Formula	Case	Theory	Remark	Result
amorphous In-Zn oxide (In:Zn = 5:1)	O atom (neighbours In at 2.09 Å (which has 5 O), In at 2.21 Å (5 O), In at 2.25 Å (5 O), In at 2.29 Å (6 O); 2.47 Å from the defect) at an O vacancy with one H 3.4 Å away (charge -1; as H on metal; the missing O was bonded to 3 In and 1 Zn; the metals nearest to the vacant site are In at 1.7 Å, In at 2.0 Å, In at 2.4 Å, In at 2.5 Å and Zn at 3.7 Å)	DFT (r2SCAN)	such values missed their lab check; a learned potential made the glass; the structure isn't a minimum in HSE06; it may ionize in a larger cell; metals trap two of the electrons, and in HSE06 such forms are almost never as stable as charge +1; the sign means little, as η is near 1	¹⁷O C_Q -0.80 MHz; quadrupole asymmetry parameter η 0.72
thermal atomic layer deposition of Ru on Ru(10-15) from Ru(Me-amd)2(CO)2 and SiH4, with the metal precursor dosed first	doses: 10 Pa for 2 s then 100 Pa for 10 s, with 5 s purges, Me-amd: N,N'-dimethylacetamidinate	a mean-field microkinetic model on RPBE//rev-vdW-DF2 (worse than guessing on published processes)	this model missed its lab check; every site acts as a step edge in the model; the precursor already loosens a ligand as it lands; the model has no sink for the precursor's carbon, so any that stays limits growth; saturation is unsure, as dense layers rebuild the surface; self-limited growth, with solid Ru2Si3 favoured; not yet steady; growth that counts as self-limited may still rise with the dose	net Ru gain per ALD cycle at a substrate temperature of 300 °C 0.79 atoms/nm²
a-InGaZnO4 model prepared by cooling at 3 K/ps	O atom (neighbours Zn at 1.96 Å (which has 4 O), Zn at 2.02 Å (4 O), Zn at 2.09 Å (4 O), In at 2.20 Å (6 O)), sample 7, generated by quenching, no defect introduced, smeared by 1 eV, energy axis anchored to the peak position measured for ZnO	r2SCAN with a full core hole	such values missed their lab check; a learned potential made the glass	rising-edge energy at 0.25 Mb in the O K-edge absorption spectrum 532.05 eV; center of gravity of the O K-edge absorption from 528 to 548 eV 538.20 eV; position of the 1st of 3 absorption peaks at the O K edge 534.1 eV; O K-edge XAS peak position (peak 2 of 3) 536.5 eV; O K-edge absorption peak energy (3rd of 3 peaks) 542.8 eV
rutile-structured SnO2(110) after surface fluorination to 9.3 F/nm²	reaction Sn* + 4 F* + 3 Ga(NMe2)3(g) → Sn vacancy + SnF(NMe2)3(g) + 3 GaF(NMe2)2(g) at a top Sn atom (originally bonded to 5 O and 1 F), 1.29 nm² slab cell	ωB97M-V//r2SCAN+rVV10	r2SCAN+rVV10 missed its lab check on which materials etch; sensitive to the slab's thickness	overall ΔE per removed atom 5.28 eV